First-principles data

formula, symmetry, case, theory, remark, result
wurtzite zinc oxide, "P6₃mc, hexagonal", "substitutional K on the Zn site, charge 0, spin 1/2, about Cs symmetry, nucleus: Zn with 4 O at 1.94 to 2.07 Å, 2.07 Å from the atom with the most spin", DD-PBE0 on HSE06 geometries, -, ⁶⁷Zn electric quadrupole coupling e²qQ/h 27.3 MHz; net spin within the atom's Voronoi cell 0.005 electrons
substitutional nitrogen (N_O) with additional hydrogen near the a-HfO₂/a-In₂O₃ heterointerface, -, at a depth of 2.3 Å in amorphous In₂O₃ from interface 1, DFT-r2SCAN, one site in one model; a metastable level in HSE06; the glass itself may hold the carrier; the passivant doesn't stay bonded at the defect; includes a wider rearrangement of the stack; the same calculation in HSE06 missed its lab check, thermodynamic charge-state transition energy (+4/+3) measured from the valence band top of amorphous In₂O₃ 0.51 eV; thermodynamic charge-state transition energy (+3/+2) measured from the valence band top of amorphous In₂O₃ 0.92 eV